{"compound": "Li2FeTeO6", "space_group": "#1", "method": "r²SCAN+U", "V/N [Å³/atom]": 10.6}
{"compound": "ZrNb5Sn2", "space_group": "P-4m2", "method": "DFT-PBE", "net magnetization [Bohr magnetons per atom]": 0.00}
{"compound": "Bi2O3", "space_group": "Pnma", "method": "r²SCAN+D4", "crystal density [g/cm3]": 9.58, "decomposition energy (negative if stable) [meV/atom]": 48, "experiment": "Bi2O3 (bismite, P21/c): density 9200 kg/m³ (298 K)"}
{"compound": "MoPt3", "space_group": "Pmmn", "method": "the RPA on formation and cohesion (on PBEsol's orbitals)", "RPA energy of formation ΔE_f [eV atom⁻¹]": -0.32}
{"compound": "Rb2Ac3AsS4", "space_group": "R-3m", "method": "r²SCAN+rVV10", "V/N [Å³/atom]": 32.7}
{"compound": "β-stannous fluoride", "space_group": "#19", "method": "DFT-HSE06", "calculated smallest valence-to-conduction band separation at the same k-point [eV]": 4.87}
{"compound": "Ba2LuBeO3(BO3)", "space_group": "Cm", "method": "DFT-HSE06", "calculated smallest valence-to-conduction band separation at the same k-point [eV]": 5.76}
{"compound": "cesium iron oxide CsFeO2", "space_group": "#46", "method": "r²SCAN+rVV10", "V/N [Å³/atom]": 18.1}